{"formula": "Co6Li2CdSi3", "sg": "Cmmm", "xc": "DFT (PBEsol)", "frequency of the lowest Γ-point optical mode (negative values denote imaginary frequencies) [cm⁻¹]": 124.3}
{"formula": "NbPd", "sg": "P4/nmm, no. 129", "xc": "DFT (PBEsol)", "frequency of the lowest Γ-point optical mode (negative values denote imaginary frequencies) [cm⁻¹]": 135.9}
{"formula": "PtNiAl2", "sg": "Fm-3m, no. 225", "xc": "DFT (LDA)", "frequency of the lowest Γ-point optical mode (negative values denote imaginary frequencies) [cm⁻¹]": 128.2}
{"formula": "Cs2MgClI3", "sg": "Immm, no. 71", "xc": "DFT (PBEsol)", "frequency of the lowest Γ-point optical mode (negative values denote imaginary frequencies) [cm⁻¹]": 24.55}
{"formula": "C16H22Br6F2N2Si", "sg": "P-1", "xc": "DFT (LDA)", "frequency of the lowest Γ-point optical mode (negative values denote imaginary frequencies) [cm⁻¹]": 27.08, "average high-frequency dielectric constant": 3.302, "zero-frequency electronic refractive index (directional average)": 1.817}
{"formula": "Ti4GaC2S", "sg": "P-6m2, no. 187", "xc": "MACE-MPA-0 (machine-learned potential)", "frequency of the lowest Γ-point optical mode (negative values denote imaginary frequencies) [cm⁻¹]": 101.7}
{"formula": "CaRuSi3", "sg": "Cmmm", "xc": "PET-OMat-S (machine-learned potential)", "frequency of the lowest Γ-point optical mode (negative values denote imaginary frequencies) [cm⁻¹]": 83.83}
{"formula": "Y4Sc3", "sg": "I4/mmm, no. 139", "xc": "DFT (PBEsol)", "frequency of the lowest Γ-point optical mode (negative values denote imaginary frequencies) [cm⁻¹]": 53.09}
{"formula": "AuSn4P2", "sg": "C2/m, no. 12", "xc": "SevenNet-0 (machine-learned potential)", "frequency of the lowest Γ-point optical mode (negative values denote imaginary frequencies) [cm⁻¹]": 29.94}
{"formula": "TbPdAl5", "sg": "P4/mmm, no. 123", "xc": "DFT (r2SCAN)", "frequency of the lowest Γ-point optical mode (negative values denote imaginary frequencies) [cm⁻¹]": 129.3}
{"formula": "Mg4La4CdHg3In4", "sg": "P-43m", "xc": "PET-OMat-S (machine-learned potential)", "frequency of the lowest Γ-point optical mode (negative values denote imaginary frequencies) [cm⁻¹]": 30.21}
{"formula": "V2Ir3Zn", "sg": "P4/mmm, no. 123", "xc": "PET-MAD-S 1.6 (machine-learned potential)", "frequency of the lowest Γ-point optical mode (negative values denote imaginary frequencies) [cm⁻¹]": 66.56}
{"formula": "C5H8NO3PS", "sg": "P21/c, no. 14", "case": "at 4.5 GPa", "xc": "r²SCAN+D3(BJ)", "frequency of the lowest Γ-point optical mode (negative values denote imaginary frequencies) [cm⁻¹]": 61.69}
{"formula": "MgBeCd4S6", "sg": "Cm", "xc": "PET-MAD-S 1.6 (machine-learned potential)", "frequency of the lowest Γ-point optical mode (negative values denote imaginary frequencies) [cm⁻¹]": 49.34}
{"formula": "SnBrCl", "sg": "Cmmm", "xc": "DFT (r2SCAN)", "frequency of the lowest Γ-point optical mode (negative values denote imaginary frequencies) [cm⁻¹]": -49.92}
{"formula": "MgHgBeS3", "sg": "P3m1, no. 156", "xc": "PET-MAD-S 1.6+D3(BJ) (machine-learned potential)", "frequency of the lowest Γ-point optical mode (negative values denote imaginary frequencies) [cm⁻¹]": 16.25}
{"formula": "LaPtAs", "sg": "I41md", "xc": "hybrid DFT (HSE06)", "frequency of the lowest Γ-point optical mode (negative values denote imaginary frequencies) [cm⁻¹]": 45.23}
{"formula": "Na4GaI5", "sg": "C2/m, no. 12", "xc": "PET-OMat-S (machine-learned potential)", "frequency of the lowest Γ-point optical mode (negative values denote imaginary frequencies) [cm⁻¹]": 35.65}
{"formula": "NpO2F2", "sg": "R-3m, no. 166", "case": "+1% axial strain in the [11-20] direction", "xc": "MACE-MPA-0+D3(BJ) (machine-learned potential)", "frequency of the lowest Γ-point optical mode (negative values denote imaginary frequencies) [cm⁻¹]": 127.5}
{"formula": "ordered ZnSe0.2Te0.8", "sg": "I-4, no. 82", "xc": "MACE-MPA-0 (machine-learned potential)", "frequency of the lowest Γ-point optical mode (negative values denote imaginary frequencies) [cm⁻¹]": 60.96}
{"formula": "Sc6Co2Ru3", "sg": "Immm", "xc": "SevenNet-l3i5 (machine-learned potential)", "frequency of the lowest Γ-point optical mode (negative values denote imaginary frequencies) [cm⁻¹]": 55.44}
{"formula": "C8H8Br4", "sg": "P21/c, no. 14", "xc": "HSE06+D3(BJ)", "frequency of the lowest Γ-point optical mode (negative values denote imaginary frequencies) [cm⁻¹]": 26.74}
{"formula": "Ga4N2AsSb", "sg": "Pmm2, no. 25", "xc": "DFT (r2SCAN)", "frequency of the lowest Γ-point optical mode (negative values denote imaginary frequencies) [cm⁻¹]": -104.2}
{"formula": "CrFe3", "sg": "R-3m", "xc": "MACE-MPA-0 (machine-learned potential)", "frequency of the lowest Γ-point optical mode (negative values denote imaginary frequencies) [cm⁻¹]": 142.6}
{"formula": "WS2", "case": "two-dimensional crystal, biaxially strained in plane by -1%", "xc": "WC", "frequency of the lowest Γ-point optical mode (negative values denote imaginary frequencies) [cm⁻¹]": 294.8}
{"formula": "Ti2N2Te", "sg": "P-3m1, no. 164", "xc": "MACE-MPA-0 (machine-learned potential)", "frequency of the lowest Γ-point optical mode (negative values denote imaginary frequencies) [cm⁻¹]": 25.88}
{"formula": "LaFe", "sg": "Cmcm, no. 63", "xc": "DFT (PBEsol)", "remark": "doubtful: it relaxed to a cell whose proportions differ from the given one's by over 8%", "frequency of the lowest Γ-point optical mode (negative values denote imaginary frequencies) [cm⁻¹]": 73.82}
{"formula": "Co2PtNi", "sg": "Pmmm, no. 47", "xc": "DFT (LDA)", "frequency of the lowest Γ-point optical mode (negative values denote imaginary frequencies) [cm⁻¹]": 126.3}
{"formula": "MnRh2In", "sg": "P4/mmm, no. 123", "xc": "DFT (PBEsol)", "frequency of the lowest Γ-point optical mode (negative values denote imaginary frequencies) [cm⁻¹]": 130.1}
{"formula": "TiMoN2", "sg": "R-3m, no. 166", "xc": "MACE-MPA-0 (machine-learned potential)", "frequency of the lowest Γ-point optical mode (negative values denote imaginary frequencies) [cm⁻¹]": -118.7}
{"formula": "Cu2Ge2SSe3", "sg": "Cmmm", "xc": "PET-OMat-S (machine-learned potential)", "frequency of the lowest Γ-point optical mode (negative values denote imaginary frequencies) [cm⁻¹]": -116.5}
{"formula": "LuAu2", "sg": "P6/mmm, no. 191", "case": "+3.6% strain along [0001], no Poisson relaxation", "xc": "DFT (r2SCAN)", "frequency of the lowest Γ-point optical mode (negative values denote imaginary frequencies) [cm⁻¹]": 44.25}